Mg5Pt6Zn (Cmmm, no. 65) was studied in r2SCAN, where its formation energy from the elements equals -0.9 eV/atom.
Within r2SCAN, Hf2Pt2Cu2InAl (P-4m2, no. 115) is found to have a formation energy from the elements of -0.7 eV/atom.
Within r2SCAN, SrPd6Si6 (Ibam, no. 72) is found to have a formation energy from the elements of -0.6 eV/atom.
Within r²SCAN+rVV10, ordered RuBr2.5Cl0.5 (Amm2, no. 38) is found to have a formation energy from the elements of -0.5 eV/atom.
Fr2CrF5 (P4/mmm) was studied in r²SCAN+U, where its formation energy from the elements equals -3.1 eV/atom.
Within r²SCAN+rVV10, CsSn3Br7 (C2/m, no. 12) is found to have a formation energy from the elements of -1.0 eV/atom.
Hf2ZrCo4As4 (Pm, no. 6) was studied in r2SCAN, where its formation energy from the elements equals -0.6 eV/atom.
Hf2FePdSb2 (I-42d, no. 122) was studied in r2SCAN, where its formation energy from the elements equals -0.6 eV/atom.
AgCuFeO4 (C2/m, no. 12) was studied in r²SCAN+U, where its formation energy from the elements equals -0.8 eV/atom.
K2PbCd2Te4 (C2/m, no. 12) was studied in r²SCAN+rVV10, where its formation energy from the elements equals -0.8 eV/atom.
Within r²SCAN+rVV10, K8BaTe6 (I-42m, no. 121) is found to have a formation energy from the elements of -1.3 eV/atom.
NaLiCe2Br8 (P2/m) was studied in r²SCAN+U, where its formation energy from the elements equals -2.0 eV/atom.